Calculated properties

Compound, System, Method, Remark, Result
Si–O bond cleavage in Si(OH)3-OSi(OH)3 (SiO2 cluster model) by HF with HCl in aqueous solution, "associative mechanism, 3 additional explicit waters, preformed etchant complex at 1 mol/L", LC-ωPBE-D3(BJ)/SMD//B3LYP-D4, this method missed its lab check, "Gibbs energy of the reactant complex relative to the separated reactants (25 °C) 13.5 kJ/mol; Gibbs energy of the first transition state relative to the separated reactants (Si-F forms and H transfer, 25 °C) 53.5 kJ/mol; Gibbs energy of the first intermediate relative to the separated reactants (adduct, 25 °C) 29.7 kJ/mol; Gibbs energy of the second intermediate relative to the separated reactants (adduct, 25 °C) 23.2 kJ/mol; Gibbs energy of the third transition state relative to the separated reactants (Si-O breaks, 25 °C) 32.1 kJ/mol; Gibbs energy of the product complex relative to the separated reactants (25 °C) 9.2 kJ/mol"
the aqueous cleavage of the Ge-Ge bond of GeH(GeH3)F-GeH3 (a cluster model of germanium) by OH⁻, "3 further explicit waters, etchant at 1 mol/L, associative path", LC-ωPBE-D3(BJ)/SMD//B3LYP-D4, this method missed its lab check, "Gibbs energy of the reactant complex relative to the separated reactants (25 °C) 25.5 kJ/mol; Gibbs energy of the first intermediate relative to the separated reactants (adduct, 25 °C) 0.8 kJ/mol; Gibbs energy of the second intermediate relative to the separated reactants (with the bond broken and a new group on the center, 25 °C) 75.2 kJ/mol; Gibbs energy of the third transition state relative to the separated reactants (H transfer, 25 °C) 92.3 kJ/mol; Gibbs energy of the product complex relative to the separated reactants (25 °C) -6.4 kJ/mol"
the aqueous cleavage of the Ge-Te bond of GeH2(OH)-TeGeH3 (a cluster model of GeTe) by HF, "3 further explicit waters, etchant at 1 mol/L, associative path", LC-ωPBE-D3(BJ)/SMD//B3LYP-D4, this method missed its lab check, "Gibbs energy of the reactant complex relative to the separated reactants (25 °C) 18.3 kJ/mol; Gibbs energy of the first transition state relative to the separated reactants (Ge-F forms and 2 H transfers, 25 °C) 58.6 kJ/mol; Gibbs energy of the intermediate relative to the separated reactants (adduct, 25 °C) 55.5 kJ/mol; Gibbs energy of the second transition state relative to the separated reactants (Ge-Te breaks, 25 °C) 66.8 kJ/mol; Gibbs energy of the product complex relative to the separated reactants (25 °C) 54.1 kJ/mol"
oxidative attack of aqueous HO2⁻ on the Ge–H bond of GeF3-H, "explicit solvation by 3 extra waters, 1 molar etchant, oxidation in more than one elementary step", ωB97M-V/SMD//B3LYP-D4, this method missed its lab check, "Gibbs energy of the reactant complex relative to the separated reactants (25 °C) 31.9 kJ/mol; Gibbs energy of the first intermediate relative to the separated reactants (adduct, 25 °C) -3.3 kJ/mol; Gibbs energy of the second transition state relative to the separated reactants (4 H transfers, 25 °C) 13.2 kJ/mol; Gibbs energy of the second intermediate relative to the separated reactants (adduct, 25 °C) -63.8 kJ/mol; Gibbs energy of the third transition state relative to the separated reactants (Ge-O forms, 25 °C) -52.9 kJ/mol; Gibbs energy of the third intermediate relative to the separated reactants (adduct, 25 °C) -56.4 kJ/mol"
cleavage of the Si–Ge bond by HF in water for the Si(OH)3-GeH3 cluster model of SiGe, "3 additional explicit water molecules, 1 M etchant, associative mechanism", r2SCAN-D4/SMD//B3LYP-D4, this method missed its lab check, "Gibbs energy of the reactant complex relative to the separated reactants (25 °C) 15.6 kJ/mol; Gibbs energy of the first transition state relative to the separated reactants (Si-F forms and 2 H transfers, 25 °C) 46.6 kJ/mol; Gibbs energy of the first intermediate relative to the separated reactants (adduct, 25 °C) 29.9 kJ/mol; Gibbs energy of the second transition state relative to the separated reactants (Si-Ge breaks, 25 °C) 47.4 kJ/mol; Gibbs energy of the second intermediate relative to the separated reactants (with the bond broken and a new group on the center, 25 °C) 22.2 kJ/mol; Gibbs energy of the product complex relative to the separated reactants (25 °C) -92.2 kJ/mol"
HF2⁻-induced splitting of the Zr–O bond in a water-solvated zirconium silicate cluster (Zr(OH)3-OSi(OH)3), "3 additional explicit H₂O, etchant at 1 mol L⁻¹, path starting with binding of the new group at the metal center", ωB97M-V/SMD//B3LYP-D4, "this method missed its lab check; includes the metal's uptake of water; the metal may hold too few waters; forms with a further bridge, which can be much lower, were left out", "Gibbs energy of the reactant complex relative to the separated reactants (25 °C) -46.8 kJ/mol; Gibbs energy of the first transition state relative to the separated reactants (Zr-F forms, 25 °C) -19.7 kJ/mol; Gibbs energy of the first intermediate relative to the separated reactants (with the bond whole and a new group other than water on the metal, 25 °C) -86.5 kJ/mol; Gibbs energy of the second transition state relative to the separated reactants (Zr-F forms, 25 °C) -46.5 kJ/mol; Gibbs energy of the second intermediate relative to the separated reactants (with the bond whole and a new group other than water on the metal, 25 °C) -110.9 kJ/mol; Gibbs energy of the third transition state relative to the separated reactants (2 H transfers, 25 °C) -67.4 kJ/mol"
the aqueous cleavage of the Zr-O bond of Zr(OH)2F-OZr(OH)3 (a cluster model of ZrO2) by water, "3 further explicit waters, in pure water, hydrolysis", LC-ωPBE-D3(BJ)/SMD//B3LYP-D4, "this method missed its lab check; includes the metal's uptake of water; the metal may hold too few waters; forms with a further bridge, which can be much lower, were left out", "Gibbs energy of the reactant complex relative to the separated reactants (25 °C) -89.3 kJ/mol; Gibbs energy of the transition state relative to the separated reactants (Zr-O breaks, 25 °C) -34.7 kJ/mol; Gibbs energy of the product complex relative to the separated reactants (25 °C) -56.3 kJ/mol"
"Si(SiH3)F2-SiH3 + H2O (aqueous Si–Si cleavage assisted by H2NCH2CH2NH2, Si cluster model)", "3 additional explicit water molecules, 1 M etchant, associative mechanism", ωB97M-V/C-PCM//B3LYP-D4, this method missed its lab check, "Gibbs energy of the reactant complex relative to the separated reactants (25 °C) 20.2 kJ/mol; Gibbs energy of the first transition state relative to the separated reactants (Si-O forms and H transfer, 25 °C) 32.4 kJ/mol; Gibbs energy of the first intermediate relative to the separated reactants (adduct, 25 °C) -32.9 kJ/mol; Gibbs energy of the second intermediate relative to the separated reactants (adduct, 25 °C) -5.3 kJ/mol; Gibbs energy of the third transition state relative to the separated reactants (Si-Si breaks, 25 °C) 8.8 kJ/mol; Gibbs energy of the third intermediate relative to the separated reactants (with the bond broken and a new group on the center, 25 °C) -13.7 kJ/mol"
aqueous-phase reaction of OH⁻ and N(CH3)4⁺ with the silicon cluster model Si(OH)3-SiH3 that breaks the Si–Si bond, "associative mechanism, 3 additional explicit waters, preformed etchant complex at 1 mol/L", PBE0-D3(BJ)/SMD//B3LYP-D4, this method missed its lab check, "Gibbs energy of the reactant complex relative to the separated reactants (25 °C) -24.6 kJ/mol; Gibbs energy of the first transition state relative to the separated reactants (Si-O forms, 25 °C) 33.5 kJ/mol; Gibbs energy of the first intermediate relative to the separated reactants (adduct, 25 °C) 13.2 kJ/mol; Gibbs energy of the second transition state relative to the separated reactants (Si-Si breaks, 25 °C) 10.8 kJ/mol; Gibbs energy of the second intermediate relative to the separated reactants (with the bond broken and a new group on the center, 25 °C) -30.5 kJ/mol; Gibbs energy of the third transition state relative to the separated reactants (H transfer, 25 °C) -23.9 kJ/mol"
"Si nitride Si-N scission by HF (Si(NH2)2F-NHSiH3 cluster, aqueous phase)", "1 further explicit water, etchant at 1 mol/L, associative path", DLPNO-CCSD(T)/CBS//B3LYP-D4 plus ωB97M-V/SMD solvation, this method missed its lab check, "Gibbs energy of the reactant complex relative to the separated reactants (25 °C) 26.3 kJ/mol; Gibbs energy of the first transition state relative to the separated reactants (Si-F forms, 25 °C) 37.3 kJ/mol; Gibbs energy of the first intermediate relative to the separated reactants (adduct, 25 °C) -54.8 kJ/mol; Gibbs energy of the second transition state relative to the separated reactants (2 H transfers, 25 °C) 35.1 kJ/mol; Gibbs energy of the second intermediate relative to the separated reactants (adduct, 25 °C) -18.3 kJ/mol; Gibbs energy of the third transition state relative to the separated reactants (Si-N breaks, 25 °C) -15.8 kJ/mol"
aqueous cleavage of the Si-As bond of Si(OH)3-AsH2 (a cluster model of arsenic-doped silicon) by F⁻, "3 additional explicit water molecules, 1 M etchant, associative mechanism", r2SCAN-D4/SMD//B3LYP-D4, this method missed its lab check, "Gibbs energy of the reactant complex relative to the separated reactants (25 °C) 5.9 kJ/mol; Gibbs energy of the first transition state relative to the separated reactants (Si-F forms, 25 °C) 35.8 kJ/mol; Gibbs energy of the first intermediate relative to the separated reactants (adduct, 25 °C) 27.6 kJ/mol; Gibbs energy of the second intermediate relative to the separated reactants (with the bond broken and a new group on the center, 25 °C) -12.0 kJ/mol; Gibbs energy of the third transition state relative to the separated reactants (H transfer, 25 °C) -5.1 kJ/mol; Gibbs energy of the product complex relative to the separated reactants (25 °C) -54.2 kJ/mol"
Si-H cleavage by HF2⁻(aq) in SiH3-H, "3 additional explicit water molecules, 1 M etchant, associative mechanism", ωB97M-V/SMD//B3LYP-D4, this method missed its lab check, "Gibbs energy of the reactant complex relative to the separated reactants (25 °C) 24.8 kJ/mol; Gibbs energy of the first transition state relative to the separated reactants (Si-F forms and 2 H transfers, 25 °C) 69.5 kJ/mol; Gibbs energy of the intermediate relative to the separated reactants (adduct, 25 °C) 62.6 kJ/mol; Gibbs energy of the second transition state relative to the separated reactants (Si-H breaks and H transfer, 25 °C) 68.3 kJ/mol; Gibbs energy of the product complex relative to the separated reactants (25 °C) -66.6 kJ/mol"
the aqueous cleavage of the Si-N bond of Si(NHSiH3)(NH2)2-NHSiH3 (a cluster model of silicon nitride) by water (helped by H3PO4), "3 further explicit waters, etchant at 1 mol/L, associative path", LC-ωPBE-D3(BJ)/SMD//B3LYP-D4, this method missed its lab check, "Gibbs energy of the reactant complex relative to the separated reactants (25 °C) -20.3 kJ/mol; Gibbs energy of the first transition state relative to the separated reactants (Si-O forms, 25 °C) 14.6 kJ/mol; Gibbs energy of the first intermediate relative to the separated reactants (adduct, 25 °C) -5.2 kJ/mol; Gibbs energy of the second transition state relative to the separated reactants (H transfer, 25 °C) -1.2 kJ/mol; Gibbs energy of the second intermediate relative to the separated reactants (adduct, 25 °C) -0.2 kJ/mol; Gibbs energy of the third intermediate relative to the separated reactants (adduct, 25 °C) -58.8 kJ/mol"
rupture of the silicon–oxygen bond of the low-k organosilicate model compound Si(CH3)3-OSiH3 by the F⁻ anion in an aqueous medium, "3 additional explicit water molecules, 1 M etchant, associative mechanism", PBE0-D3(BJ)/SMD//B3LYP-D4, this method missed its lab check, "Gibbs energy of the reactant complex relative to the separated reactants (25 °C) 35.7 kJ/mol; Gibbs energy of the first transition state relative to the separated reactants (Si-F forms, 25 °C) 95.9 kJ/mol; Gibbs energy of the intermediate relative to the separated reactants (adduct, 25 °C) 86.0 kJ/mol; Gibbs energy of the second transition state relative to the separated reactants (Si-O breaks, 25 °C) 90.6 kJ/mol; Gibbs energy of the product complex relative to the separated reactants (25 °C) 54.5 kJ/mol"
"the aqueous cleavage of the Sn-O bond of Sn(OH)3-OZn(OH)(H2O)2 (a cluster model of an oxide of In, Ga, Zn or Sn, such as IGZO or ITO) by HCl", "3 further explicit waters, etchant at 1 mol/L, its parts already together, a path on which the metal first binds the new group", ωB97M-V/SMD//B3LYP-D4, "this method missed its lab check; includes the metal's uptake of water; the metal may hold too few waters; forms with a further bridge, which can be much lower, were left out", "Gibbs energy of the reactant complex relative to the separated reactants (25 °C) -132.7 kJ/mol; Gibbs energy of the first transition state relative to the separated reactants (Sn-Cl forms, 25 °C) -110.3 kJ/mol; Gibbs energy of the intermediate relative to the separated reactants (with the bond whole and a new group other than water on the metal, 25 °C) -153.7 kJ/mol; Gibbs energy of the second transition state relative to the separated reactants (Sn-O breaks, 25 °C) -90.5 kJ/mol; Gibbs energy of the product complex relative to the separated reactants (25 °C) -110.6 kJ/mol"
acid-mediated (H3O⁺) hydrolytic scission of the Si–O bond in aqueous Si(OH)3-OZr(OH)3 (a molecular model of zirconium silicate), "3 additional explicit water molecules, 1 M etchant, associative mechanism", PBE0-D3(BJ)/SMD//B3LYP-D4, "this method missed its lab check; includes the metal's uptake of water; the metal may hold too few waters; forms with a further bridge, which can be much lower, were left out", "Gibbs energy of the reactant complex relative to the separated reactants (25 °C) -42.2 kJ/mol; Gibbs energy of the first transition state relative to the separated reactants (Si-O forms, 25 °C) 35.5 kJ/mol; Gibbs energy of the first intermediate relative to the separated reactants (adduct, 25 °C) 24.8 kJ/mol; Gibbs energy of the second intermediate relative to the separated reactants (adduct, 25 °C) 13.9 kJ/mol; Gibbs energy of the third transition state relative to the separated reactants (Si-O breaks, 25 °C) 29.7 kJ/mol; Gibbs energy of the product complex relative to the separated reactants (25 °C) -23.5 kJ/mol"
reaction of the HF2⁻ anion with Si(OH)3–OSi(OH)3 (model compound for SiO2) that cleaves the Si–O linkage in water, "no further explicit waters, etchant at 1 mol/L, associative path", DLPNO-CCSD(T)/CBS//B3LYP-D4 plus ωB97M-V/SMD solvation, "this method missed its lab check; with so few waters the separated reactants lie too high, so the etchant seems too reactive", "Gibbs energy of the reactant complex relative to the separated reactants (25 °C) -18.2 kJ/mol; Gibbs energy of the first transition state relative to the separated reactants (Si-F forms, 25 °C) 14.6 kJ/mol; Gibbs energy of the intermediate relative to the separated reactants (adduct, 25 °C) -2.7 kJ/mol; Gibbs energy of the second transition state relative to the separated reactants (Si-O breaks and H transfer, 25 °C) 22.8 kJ/mol; Gibbs energy of the product complex relative to the separated reactants (25 °C) -6.0 kJ/mol"
rupture of the Si–N linkage upon OH⁻ attack on SiH(OH)2–NHSiH3 (a molecular model of silicon nitride) in aqueous media, "3 additional explicit water molecules, 1 M etchant, associative mechanism", PBE0-D3(BJ)/SMD//B3LYP-D4, this method missed its lab check, "Gibbs energy of the reactant complex relative to the separated reactants (25 °C) -8.6 kJ/mol; Gibbs energy of the first transition state relative to the separated reactants (Si-O forms and 2 H transfers, 25 °C) 42.0 kJ/mol; Gibbs energy of the first intermediate relative to the separated reactants (adduct, 25 °C) 19.0 kJ/mol; Gibbs energy of the second transition state relative to the separated reactants (H transfer, 25 °C) 40.7 kJ/mol; Gibbs energy of the second intermediate relative to the separated reactants (adduct, 25 °C) 36.1 kJ/mol; Gibbs energy of the product complex relative to the separated reactants (25 °C) -40.5 kJ/mol"
the aqueous cleavage of the Si-O bond of Si(CH(CH3)2)(OH)2-OSiH3 (a cluster model of a low-k film or a silane's monolayer) by acid hydrolysis with H3O⁺, "3 further explicit waters, etchant at 1 mol/L, associative path", ωB97M-V/C-PCM//B3LYP-D4, "this method missed its lab check; probably too high, as the hydronium must stay beside the bond", "Gibbs energy of the reactant complex relative to the separated reactants (25 °C) 32.3 kJ/mol; Gibbs energy of the intermediate relative to the separated reactants (adduct, 25 °C) 95.4 kJ/mol; Gibbs energy of the product complex relative to the separated reactants (25 °C) 47.0 kJ/mol"
aqueous cleavage of the Si-O bond of Si(OH)2-O in the ring Si(OH)2O(Si(OH)2O)3 (a cluster model of SiO2) by acid hydrolysis with H3O⁺, "3 additional explicit water molecules, 1 M etchant, associative mechanism", ωB97M-V/SMD//B3LYP-D4, "this method missed its lab check; probably too high, as the hydronium must stay beside the bond", "Gibbs energy of the reactant complex relative to the separated reactants (25 °C) 17.4 kJ/mol; Gibbs energy of the first intermediate relative to the separated reactants (adduct, 25 °C) 71.0 kJ/mol; Gibbs energy of the second intermediate relative to the separated reactants (adduct, 25 °C) 79.5 kJ/mol; Gibbs energy of the third transition state relative to the separated reactants (Si-O breaks and H transfer, 25 °C) 83.0 kJ/mol; Gibbs energy of the product complex relative to the separated reactants (25 °C) 40.6 kJ/mol"
In–O bond cleavage in In(OH)2(H2O)-OIn(OH)2(H2O) (In2O3 cluster model) by two HF molecules in aqueous solution, "route starting with metal binding of the new group, in 1 M pre-associated etchant with 3 extra explicit solvent waters", PBE0-D3(BJ)/SMD//B3LYP-D4, "this method missed its lab check; includes the metal's uptake of water; the metal may hold too few waters; forms with a further bridge, which can be much lower, were left out", "Gibbs energy of the reactant complex relative to the separated reactants (25 °C) -72.0 kJ/mol; Gibbs energy of the first transition state relative to the separated reactants (In-F forms and H transfer, 25 °C) -50.3 kJ/mol; Gibbs energy of the intermediate relative to the separated reactants (with the bond whole and a new group other than water on the metal, 25 °C) -93.1 kJ/mol; Gibbs energy of the second transition state relative to the separated reactants (In-O breaks, 25 °C) -59.7 kJ/mol; Gibbs energy of the product complex relative to the separated reactants (25 °C) -77.6 kJ/mol"
aqueous Si-N acid hydrolysis of Si(NH2)2F-NHSiH3 (SiN cluster model) with H3O⁺, "1 further explicit water, etchant at 1 mol/L, associative path", LC-ωPBE-D3(BJ)/SMD//B3LYP-D4, "this method missed its lab check; with so few waters the separated reactants lie too high, so the etchant seems too reactive", "Gibbs energy of the reactant complex relative to the separated reactants (25 °C) -22.0 kJ/mol; Gibbs energy of the first transition state relative to the separated reactants (Si-O forms, 25 °C) -12.6 kJ/mol; Gibbs energy of the first intermediate relative to the separated reactants (adduct, 25 °C) -37.1 kJ/mol; Gibbs energy of the second transition state relative to the separated reactants (2 H transfers, 25 °C) -11.5 kJ/mol; Gibbs energy of the second intermediate relative to the separated reactants (adduct, 25 °C) -97.2 kJ/mol; Gibbs energy of the third transition state relative to the separated reactants (Si-O forms and H transfer, 25 °C) -27.0 kJ/mol"
cleavage by aqueous HF of the Hf–N bond in a Hf(OH)3-NHHf(OH)3 cluster modeling the oxidized surface of hafnium nitride, "3 additional explicit H₂O, etchant at 1 mol L⁻¹, path starting with binding of the new group at the metal center", PBE0-D3(BJ)/SMD//B3LYP-D4, "this method missed its lab check; includes the metal's uptake of water; the metal may hold too few waters; forms with a further bridge, which can be much lower, were left out", "Gibbs energy of the reactant complex relative to the separated reactants (25 °C) -133.0 kJ/mol; Gibbs energy of the first transition state relative to the separated reactants (Hf-F forms, 25 °C) -113.8 kJ/mol; Gibbs energy of the intermediate relative to the separated reactants (with the bond whole and a new group other than water on the metal, 25 °C) -167.1 kJ/mol; Gibbs energy of the product complex relative to the separated reactants (25 °C) -222.7 kJ/mol"
aqueous-phase Si–N bond cleavage by H2O in the silicon nitride model cluster Si(OH)3-NH2, "2 additional explicit water molecules, pure water, associative mechanism", LC-ωPBE-D3(BJ)/SMD//B3LYP-D4, this method missed its lab check, "Gibbs energy of the reactant complex relative to the separated reactants (25 °C) 11.9 kJ/mol; Gibbs energy of the first transition state relative to the separated reactants (Si-O forms and 2 H transfers, 25 °C) 54.8 kJ/mol; Gibbs energy of the intermediate relative to the separated reactants (adduct, 25 °C) -5.9 kJ/mol; Gibbs energy of the second transition state relative to the separated reactants (Si-N breaks, 25 °C) 10.0 kJ/mol; Gibbs energy of the product complex relative to the separated reactants (25 °C) -33.7 kJ/mol"